First-principles data

Formula, Case, Theory, Remark, Result
reaction in which H₂O₂ in water oxidizes the germanium–sulfur bond of the GeS₂ model cluster GeH₂(OH)-SGeH₃, multistep oxidation in 1 M etchant with 3 extra explicit solvent waters, r2SCAN-D4/SMD//B3LYP-D4, "this method missed its lab check; the change with temperature is unreliable; B3LYP-D4 and ωB97M-V disagree, so the saddle may be misplaced", "log10 of the Eyring rate per bond in s⁻¹ (80 °C, 1 mol/L of etchant) -1.2"
a free-standing (211) film of 5 cation layers cut from antipolar orthorhombic (Pbca) Hf0.5Zr0.5O2, "indexed on a 10.0 × 5.2 × 5.1 Å cell, Hf and Zr in alternate planes, at +3% biaxial strain, bare", r2SCAN+rVV10, not checked against measurements; it may have no barrier to the lower form; only metastable; the k-mesh can miss a band edge, "electron affinity (from the bulk band edge, face with the higher vacuum level) 2.63 eV; electron affinity (from the bulk band edge, face with the lower vacuum level) 2.54 eV"
CH2OH adsorbed on Ir(211) precovered with 1.6 (EtCp) per nm², 1.82 nm² cell, rev-vdW-DF2, -, shortest bond from adsorbate C to surface Ir 2.06 Å; shortest bond from adsorbate O to surface Ir 2.26 Å; C-H bond length within the adsorbate 1.10 Å; C-O bond length within the adsorbate 1.50 Å; O-H bond length within the adsorbate 0.98 Å
bare hexagonal La2O3(0001), "O atom (bonded to C, and to 3 La of the surface) of intact adsorbed Mo(CO)6, coverage 0.83 per nm²", r2SCAN+rVV10, a bond of the surface opens, bond length O-C 1.35 Å; shortest bond length O-La (to the surface) 2.53 Å; longest bond length O-La (to the surface) 2.73 Å; height above the adsorbate-free surface's top heavy atom 0.4 Å